DFT results

| crystal | case | method | remark | result |
|---|---|---|---|---|
| CrB-type VB | Fuchs–Sondheimer p = 0, no grain-boundary scattering, averaged over orientations | PBEsol + a Boltzmann size-effect model | not checked against measurements; its bulk resistivity comes from a calculation that missed its lab check | ρ_film (5 nm, 295 K) 21.4 micro-ohm cm; ρ_film (10 nm, 295 K) 15.6 micro-ohm cm; ρ_film (20 nm, 295 K) 12.3 micro-ohm cm; ρ_film (50 nm, 295 K) 10.3 micro-ohm cm |
| surface reaction BOC(CH₃)(CHC(CH₃)(O))(ads) → acac(ads) + B(ads) on Rh(111) | acac: acetylacetonate | r²SCAN+rVV10//rev-vdW-DF2 | the same calculation in rev-vdW-DF2 missed its lab check; a much lower path may exist; the slab's lower magnetic state isn't used | transition-state energy relative to the adsorbed reactant 1.57 eV |
| HfO₂ in the tetragonal P42/nmc structure with La replacing 6.25% of the cations, charge-balanced by vacancies on 1.56% of the O sites | coherent with the (111) plane of the polar phase at -1% biaxial strain, in its own most stable orientation, one SQS supercell (Hf₃₀La₂O₆₃) | r²SCAN+rVV10 | not checked against measurements; the tetragonal cell is distorted, and is tetragonal only on average | shortest edge length of the pseudo-cubic unit cell 5.100 Å; middle pseudocubic lattice parameter 5.111 Å; max(a_pc, b_pc, c_pc) 5.149 Å |
| H-covered Ge(110) | reaction SiH2Cl2(g) + H* → SiH2Cl* + HCl(g) (exchange with a surface group; the two bonds swap partners) at a surface Ge atom, 1.36 nm² cell | rev-vdW-DF2//r²SCAN+rVV10 | not checked against measurements | E_a (relative to the adsorbed state) 2.00 eV; transition-state energy relative to the separated reactants 1.74 eV; energy barrier of the reverse surface reaction, from adsorbed products 1.38 eV; overall kinetic barrier for reaction and desorption (largest cumulative climb between any state and a later one) 2.00 eV |